{"formula": "amorphous HfO2 with 6.7 F per nm²", "case": "tricarbonyl(2,3-dimethylbutadiene)ruthenium adsorbed, 1.19 nm² cell", "xc": "transition-state theory on r2SCAN+rVV10", "remark": "not checked against measurements; one patch of a glass that a learned potential made; the slab has a lower form", "Arrhenius desorption activation energy of the intact molecule at 250 °C [eV]": 1.11, "log10 of the pre-exponential for desorption of the adsorbed molecule without reaction, in s⁻¹, at 250 °C": 18.9, "log10 k_des (k_des in s⁻¹) for desorption of the intact molecule at 150 °C": 5.7, "log10 k_des (k_des in s⁻¹) for desorption of the intact molecule at 250 °C": 8.3, "log10 k_des (k_des in s⁻¹) for desorption of the intact molecule at 350 °C": 9.9, "log10 k_des (k_des in s⁻¹) for desorption of the intact molecule at 450 °C": 11.1}
{"formula": "clean TiN(100)", "case": "reaction Mo(CO)6 → Mo(CO)5* + CO* at a full inhibitor layer of 1,3-dimethylimidazol-2-ylidene (bound by IMe → C5H7N2* + ½ H2; 3.4 per nm²), surface cell area 1.78 nm²", "xc": "r2SCAN+rVV10", "remark": "an unconfirmed saddle; its electronic state is in doubt", "partial charge of the reacting Ti atom at the transition state from Bader analysis [e]": 1.89, "partial charge of the reacting Mo atom at the transition state from Bader analysis [e]": 1.35, "partial charge of the reacting C atom at the transition state from Bader analysis [e]": 0.96}